| Crystal | Symmetry | Case | Theory | Calculated E_gap [eV] |
|---|---|---|---|---|
| Lu2RuNi3 | R-3m | -3.6% biaxial strain in the (10-10) plane, other dimensions held | DFT-HSE06 | 0.00 |